DFT results

We ran r2SCAN on the Zr3N4 (10-11) surface in R-3m, no. 166 and found that its specific surface energy is 1.20 J/m².

We ran r2SCAN+rVV10 on the Li16Zn8Al16Se37S2 (011) surface in P1, no. 1 (remark: may be polar) and found that its specific surface energy is 0.70 J/m².

We ran r2SCAN+rVV10 on the MgCdSi2As4 (110) surface in I-4, no. 82 and found that its specific surface energy is 0.81 J/m².

When the TlBa2NbO6 (100) surface in Fm-3m, no. 225 is calculated with r2SCAN, the specific surface energy is 1.02 J/m².